First-principles data

- Pm-3m BaMoO3(100) on F-43m AlSb(100): r²SCAN+rVV10 shortest interatomic distance across the interface 1.81 Å, dipole-induced potential shift at the interface -1.54 eV
- Ta5N6(0001) deposited on lead metaantimonate (11-20), fit 3: r²SCAN+rVV10 shortest interatomic distance across the interface 1.81 Å, dipole-induced potential shift at the interface -2.00 eV
- NdPt2(100) deposited on strontium stannate (010): r²SCAN+rVV10 shortest interatomic distance across the interface 2.36 Å, dipole-induced potential shift at the interface -0.0724 eV
- AlGaN2(100) [wurtzite (11-20)] deposited on disilicon dinitride oxide (100), fit 3: r²SCAN+rVV10 shortest interatomic distance across the interface 1.76 Å
- dinickel silicide (001) deposited on cubic copper(I) iodide (100), fit 2: r²SCAN+rVV10 shortest interatomic distance across the interface 2.34 Å, dipole-induced potential shift at the interface -0.139 eV
- Pm-3m MgAu(110) on Fm-3m MgO(100), fit 2: r²SCAN+rVV10 shortest interatomic distance across the interface 2.13 Å, dipole-induced potential shift at the interface 1.30 eV
- Im-3m Fe(111) on Fm-3m Cs2ZrCl6(111): r²SCAN+rVV10 shortest interatomic distance across the interface 2.45 Å, dipole-induced potential shift at the interface 0.730 eV
- Fm-3m PtIn2(110) on P-4m2 InGaSb2(100) [zincblende (110)]: r²SCAN+rVV10 shortest interatomic distance across the interface 2.71 Å, dipole-induced potential shift at the interface 0.129 eV